DFT results

crystal  case  functional  remark  Rice-Wang change in the work of separation per solute atom (negative if embrittling) (solute at its most stable site on either fracture surface) [eV]
C at the (11-23)[1-100] symmetric tilt grain boundary in hcp Ru  one solute atom per 0.83 nm²  DFT-PBEsol  only its sign in r2SCAN was checked against measurements  -0.56
Au impurity at the Σ9 (114)[1-10] symmetric tilt grain boundary in body-centered cubic Mo  solute coverage of one atom per 0.84 nm²  DFT-PBEsol  only its sign in r2SCAN was checked against measurements  -1.16